Simulation summary

- Zr4TaN4 (zirconium tantalum nitride) [I4/m]: SOGGA ΔH_f -1.71 eV/atom
- WHfCSi [R3m]: r2SCAN meta-GGA ΔH_f -0.32 eV/atom
- NiVO4 (nickel vanadium oxide) [C2/m]: HSE06 hybrid DFT (remark: doubtful: it includes the strain energy of another functional's geometry) ΔH_f -1.77 eV/atom
- TiSnS2Se2 [Cm]: rVV10 ΔH_f -0.77 eV/atom